First-principles data

| Crystal | Space group | Theory | Elastic constant (C11) [GPa] | Elastic constant (C12) [GPa] | Elastic constant (C13) [GPa] | Elastic constant (C33) [GPa] | Elastic constant (C44) [GPa] | Elastic constant (C66) [GPa] |
|---|---|---|---|---|---|---|---|---|
| HfTiNbPt | P4mm | r²SCAN | 215 | 165 | 124 | 238 | 71.7 | 73.9 |